Calculated properties

formula, system, method, remark, result
a-SiO2 with an OH site density of 4.1 sites/nm², "reaction O-H* + Si2Cl6 → O-Si(SiCl3)Cl2* + HCl, 1.45 nm² cell", rev-vdW-DF2//r2SCAN+rVV10, r2SCAN+rVV10 missed its lab check on barriers; one patch of a glass that a learned potential made; the saddle may be that of another motion; the slab has a lower form, activation barrier relative to the adsorbed state 0.81 eV; E_TS relative to the separated reactants 0.12 eV
"germanium (100)-(2×1) surface passivated with one SH and one H per dimer, SH groups in a line on one side of the dimer row", "reaction S-H* + SiMe3(NMe2) → S-SiMe3* + HNMe2 (first ligand exchange), 1.28 nm² cell", RPBE//r2SCAN+rVV10, r2SCAN+rVV10 missed its lab check on barriers; a barrierless path may exist; a lower path may exist; the saddle covers only part of the step, "activation barrier relative to an intermediate 0.92 eV; E_TS relative to separated reactants 1.13 eV; E_b,rev referenced to the adsorbed products 1.18 eV; ΔE‡_overall, largest rise from any state to a subsequent one, desorption step included 1.13 eV"
a-SiOCN containing 11 at.% H (Si40O40N18C10H14 cell), "reaction Si-C + HF → Si-F + H-C of one molecule with one Si-C bond, at the bond with the lowest transition state found", r2SCAN+rVV10, "barely checked against measurements; the glass is a bond-switching model; probably about 0.2 eV too low, to judge by coupled cluster on molecules", E_TS − E(lowest state of the molecule beside the bond) 1.12 eV
hydroxylated m-ZrO2(-111) with 4.5 bridging OH/nm², "reaction O-H* + MoOF4 → O-MoOF3* + HF, 1.33 nm² cell", HSE06-D3(BJ)//r2SCAN+rVV10, r2SCAN+rVV10 missed its lab check on barriers; a lower path may exist; includes a rearrangement of the surface, activation barrier relative to the adsorbed state 0.82 eV